indium gallium oxide (amorphous, 1 In per 5 Ga), O atom (bonded to 1 In and 2 Ga; 2.60 Å from the defect) at an O vacancy (charge +2; the missing O was bonded to 2 In and 2 Ga; nearest metals Ga at 1.7 Å, Ga at 2.2 Å, In at 2.5 Å, In at 2.9 Å and Ga at 3.1 Å) by HSE06 on r2SCAN geometries (remark: such values missed their lab check; a learned potential made the glass; includes a lasting rearrangement of the glass) → ¹⁷O quadrupole coupling constant (C_Q) 5.98 MHz
MoOBr₂* → MoOBr* + Br* on the Si-terminated Mo₅Si₃(110) surface by harmonic transition-state theory on RPBE//rev-vdW-DF2 → decadic logarithm of the forward rate coefficient in s⁻¹ at 200 °C 5.7, decadic logarithm of the forward rate coefficient in s⁻¹ at 300 °C 7.1, decadic logarithm of the forward rate coefficient in s⁻¹ at 400 °C 8.0, log10(k_rev/s⁻¹) at 300 °C, per site at unit coverages 5.1
NbBr₅* dissociation to NbBr₄* + Br* on the (101̄2) face of Si-terminated NbSi₂ carrying 6.5 CH₃ per nm², 1.53 nm² cell by harmonic transition-state theory on r2SCAN+rVV10//rev-vdW-DF2 (remark: the same calculation in rev-vdW-DF2 missed its lab check on clean surfaces' barriers; the surface itself rearranges; includes a transfer of charge that depends on the cell, and is probably overstated; it may split as it lands; the barrier may be far too high, as the path may not begin at the reactant's lowest pose; the layer rearranges into a higher form than its reference, and a lower one may exist; may include a further rebuilding of the surface; only an estimate, as no saddle converged; may be too fast, as any rise to the separated fragments isn't counted) → decadic logarithm of the forward rate coefficient in s⁻¹ at 200 °C 0.2, decadic logarithm of the forward rate coefficient in s⁻¹ at 300 °C 1.9, decadic logarithm of the forward rate coefficient in s⁻¹ at 400 °C 3.1
TaTiN₂ (I4₁/amd, #141), N-vacancy-assisted migration of N-site Au, an ordered alloy by optB86b-vdW on r2SCAN geometries (remark: the same calculation in r2SCAN missed its lab check; diffusion in real samples may be far faster) → equilibrium-vacancy diffusion activation energy with the chemical potential set by N₂ 4.77 eV